formula  space group  functional  remark  heat of formation [eV per atom]  lab value
V8NiPd2Pt  C2/m  vdW-DF2  -  -0.16  -
tetragonal CoSi<sub>2</sub>  I4/mcm  SevenNet-l3i5 (machine-learned potential)  -  -0.34  CoSi2 (CaF2 type, Fm-3m): formation enthalpy -23.6 kcal/mol (298 K)
tetragonal ordered HgS<sub>0.4</sub>Se<sub>0.2</sub>Te<sub>0.4</sub>  I-4m2  HSE06  doubtful: it includes the strain energy of another functional's geometry  -0.25  -
orthorhombic AsB<sub>3</sub>N<sub>2</sub>  C222  r²SCAN  -  -0.21  -
rhombohedral Al<sub>2</sub>Bi<sub>3</sub>Ga<sub>3</sub>P<sub>2</sub>  R3m  HSE06  doubtful: it includes the strain energy of another functional's geometry  -0.14  -
trigonal In<sub>2</sub>MgPd<sub>3</sub>  P-3m1  LDA  -  -0.66  -
rhombohedral N<sub>2</sub>Ti<sub>3</sub>  R3m  PET-MAD-S 1.6 (machine-learned potential)  -  -1.65  -
ZrAuCl6  P-1  MS-B86bl  doubtful: it includes the strain energy of another functional's geometry  -1.00  -
InNa₂AsIBr₅  P1  r²SCAN  -  -1.09  -
rhombohedral N<sub>4</sub>NbTi<sub>2</sub>Zr  R3m  LDA  doubtful: it includes the strain energy of another functional's geometry  -2.19  -
hexagonal As<sub>4</sub>Ca<sub>3</sub>P<sub>2</sub>Sr<sub>3</sub>  P-62m  HSE06  -  -1.19  -
orthorhombic Ba<sub>3</sub>Mn<sub>2</sub>O<sub>5</sub>  Immm  HSE06  not the ground state  -2.24  -
orthorhombic B<sub>3</sub>N<sub>2</sub>P  Imm2  PET-MAD-S 1.6 (machine-learned potential)  -  -0.59  -
monoclinic BInPSb  P2<sub>1</sub>/m  OFR2  -  0.20  -
tetragonal GePdSi  I4mm  LAK  -  0.25  -
monoclinic Au<sub>2</sub>InPd<sub>2</sub>  C2/m  optB88-vdW  doubtful: it includes the strain energy of another functional's geometry  -0.27  -
tetragonal ordered Sn<sub>0.25</sub>Ge<sub>0.5</sub>Si<sub>0.25</sub>Se<sub>2</sub>  P-4  MACE-MPA-0 (machine-learned potential)  -  -0.32  -
monoclinic ordered Ba<sub>0.5</sub>Sr<sub>0.5</sub>LaF<sub>5</sub>  C2  r2SCAN+SOC  -  -4.34  -
Cu₂SrSiSe₂Te₂  C2  r²SCAN  -  -0.67  -
Sc3Mn2Pd  P4/mmm  r²SCAN  -  -0.36  -
Ga3AlAsSb3  Cm  PBEsol  -  -0.16  -
hexagonal Mo<sub>2</sub>S<sub>8</sub>WZr  P-6m2  r2SCAN+D3(BJ)  -  -1.12  -
monoclinic Al<sub>4</sub>N<sub>2</sub>PSb  Pm  PBEsol  -  -0.65  -
V2Te  I4/mmm  PET-OMat-S (machine-learned potential)  -  0.10  -
BiSF  P63mc  LDA  -  -1.40  -
cubic CuNi<sub>7</sub>  Fm-3m  OFR2  -  0.02  -
MgPt2Ga  P4/mmm  r²SCAN  -  -0.82  -
ScMgLa2  Pmm2  HSE06  -  0.06  -
trigonal CsH<sub>6</sub>IrPb  P3m1  PET-OMAD-S (machine-learned potential)  -  -0.20  -
tetragonal AgCu  I4<sub>1</sub>/amd  PBEsol+D3(BJ)  -  0.12  -
orthorhombic BiNiTe  Pmn2<sub>1</sub>  LDA  -  -0.22  -
Ti4C3N  Cmmm  LDA  -  -1.28  -